| Formula | Symmetry | System | Theory | Work function φ [eV] |
|---|---|---|---|---|
| PtCu2Al | I-4m2 | (100) surface, 3.7 Å film | DFT-r2SCAN | 4.6 |